DFT results

KTaTe₂ (space group P6₃/mmc) | G0W0 from r2SCAN | electrons' onset of fast impact ionisation by G0W0 2.5 eV | computed band gap by G0W0, as the ionisation rates use it 1.01 eV | holes' onset of fast impact ionisation by G0W0 3.6 eV | lifetime of electrons 15 eV above the conduction bottom by G0W0 0.44 fs